Simulation summary

Task: estimate the HSE06 on r2SCAN geometries result for a Ga atom (bonded to 4 O at 1.82 to 1.88 Å) in amorphous 1:1:2 indium-gallium-zinc oxide (defect-free quenched configuration #6) (remark: such values missed their lab check; a learned potential made the glass).
Answer: ⁷¹Ga quadrupolar coupling constant C_Q -13.7 MHz

Q: What does CCSD(T)//ωB97X-D3(BJ) give for the gas-phase dissociative ionization e⁻ + CF3Cl → CF2Cl + F⁺ + 2 e⁻?
A: The thermochemical reaction threshold ΔE(0 K) is 22.57 eV.

Q: What does r2SCAN+rVV10 give for the band of the Hf-Cl stretch of Cl bonded to Hf (2 modes per cell) at the reacting site after the step O-H* + HfCl4 → O-HfCl3* + HCl on hydroxylated m-HfO2(001) (7.6 μ-OH per nm²) (simulation cell of 1.1 nm²) (remark: such values missed their lab check in r2SCAN+rVV10; the product may have lower forms)?
A: The ω_harm (lowest mode of the band) is 318 1/cm, the highest harmonic normal-mode frequency within the band is 338 1/cm, the harmonic wavenumber ν̃ probed by a surface-normal electric field is 334 1/cm and the harmonic vibrational wavenumber for polarisation in the surface plane is 328 1/cm.

Q: What does LAK give for Ti2InC MAX phase (geometry optimized at the r²SCAN level)?
A: The ballistic conductance per unit area across the (0001) plane is 0.138 ×10¹⁵ S/m², the ballistic conductance per unit area across the (10-10) plane is 0.471 ×10¹⁵ S/m², the ballistic conductance per unit area across the (11-20) plane is 0.442 ×10¹⁵ S/m² and the ballistic conductance per unit area across the (10-11) plane is 0.466 ×10¹⁵ S/m².

Task: estimate the harmonic transition-state theory on RPBE//rev-vdW-DF2 result for the reaction SiCl2OCH(CH2N(CH3)2)(CH3)* → dmap* + SiCl2* on Ni/Si-terminated NiSi(010) (axes b < a < c) (dmap: 1-dimethylamino-2-propoxide) (remark: the surface itself rearranges).
Answer: log10(k1/s⁻¹), forward step, T = 200 °C 4.8, log10(k1/s⁻¹), forward step, T = 300 °C 6.3 and log10(k1/s⁻¹), forward step, T = 400 °C 7.4

Q: What does r2SCAN-D4//ωB97X-D3(BJ) give for gaseous Si2F6 (name: hexafluorodisilane) (remark: this method's mean absolute error is over its lab check's limit)?
A: The vertical ionization energy is 12.41 eV and the EA_ad is 0.73 eV.

Q: What does LDA give for wurtzite Al0.67Sc0.33N in which Be replaces 12.5% of the cations and 4.17% of the N sites are left vacant for charge compensation (fully relaxed, single Al26Sc16Be6N46 SQS) (remark: the same calculation in r2SCAN+rVV10 missed its lab check)?
A: The basal-plane high-frequency permittivity ε∞,11, 3 ∥ c is 5.51 and the electronic dielectric constant along [0001] is 5.93.

Task: estimate the r2SCAN-D4//ωB97X-D3(BJ) result for the gas-phase dissociative electron attachment e⁻ + TiCl(OEt) → TiCl⁻ + OEt (remark: not checked against measurements; a structure keeps a stray imaginary mode).
Answer: thermochemical reaction threshold ΔE(0 K) 3.78 eV

Q: What does HSE06-D3(BJ)//r2SCAN+rVV10 give for the reaction 2 As (top layer) → As2(g) + a dimer vacancy (desorption of a group V dimer) at the two atoms of one dimer (bare As and bare As) on c(4×4)β reconstruction of clean In0.5Ga0.5As(001) (dimer at the centre of its block, simulation cell of 1.38 nm²) (remark: not checked against measurements; for the first to leave a perfect terrace; no saddle was found; one random arrangement of the alloy)?
A: The activation energy is 4.27 eV.

Task: estimate the RPBE//rev-vdW-DF2 result for the reaction CHOH* → CH* + OH* on Mo(321).
Answer: activation energy (Ea) relative to the adsorbed reactant state 0.11 eV

Q: What does r²SCAN give for GaN with 18.8% cation-site Hf doping compensated by 6.25% cation-site vacancies in the layered-hexagonal (h-BN-type) phase, layers held planar (fully relaxed, single Ga36Hf9N48 SQS) (remark: not checked against measurements)?
A: The lattice constant a is 3.390 Å and the c-axis lattice parameter is 4.671 Å.

Task: estimate the HSE06 ΔSCF on r2SCAN+rVV10 geometries result for a Si atom (bonded to 4 Cl, and to N of the surface) of intact adsorbed SiCl4 on amorphous Si3N4 surface with 4.3 NH2 and 4.3 NH groups per nm² (θ = 0.86 nm⁻²) (remark: not checked against measurements; one small patch, and a learned potential made the glass; the surface is metastable, as it has a lower form; a bond of the surface opens).
Answer: Si 2p3/2 binding energy shift relative to Si bonded to 4 Cl in gas-phase SiCl4 -3.41 eV